Compound, Symmetry, System, Theory, Remark, Result
Ti5CN4(10-110) slab, "R-3m, rhombohedral", -, the study of adsorption in HSE06 (starting from r2SCAN's structures), -, adsorption energy of H by HSE06 0.17 eV; adsorption energy of Cl by HSE06 -1.57 eV; adsorption energy of H less that of Cl by HSE06 1.73 eV
Ti30WMo6N39, P-31m, -, PBEsol, -, density 6.30 g/cm³; energy above competing phases 37 meV/atom; states at Fermi level 0.40 per eV per atom
V2Ni2Pt, Immm, -, "r2SCAN, harmonic", -, "lowest optical phonon at Γ (negative if imaginary) by r2SCAN 100 cm⁻¹; highest phonon at Γ without the LO shift by r2SCAN 274 cm⁻¹; lowest phonon among the waves that double the cell (negative if imaginary) by r2SCAN 45 cm⁻¹; most imaginary phonon (negative, or 0 if there is none) by r2SCAN 0 cm⁻¹; top of the phonon spectrum by r2SCAN 293 cm⁻¹; mean phonon frequency by r2SCAN 187 cm⁻¹"
MgSeO3·3H2O, "P213, cubic", -, r2SCAN, -, calculated band gap 5.6 eV
Cs3TaO4, "Pnma, orthorhombic", -, r2SCAN, -, density 5.34 g/cm³; energy above competing phases -112 meV/atom; cohesive energy 5.10 eV/atom
LuInF6, "R-3, rhombohedral", -, r2SCAN, -, energy of formation -3.6 eV/atom
La2TbAu2As4, C2/m, (001) surface, LDA, -, work function 5.5 eV
KRh3O6, Cmcm, -, r2SCAN, the magnetic order is undecided, largest atomic moment 0.12 μB; magnetisation 0.05 T; size of the spin polarisation at Fermi level 47 %; lead of parallel spins over the best other order 3 meV per magnetic atom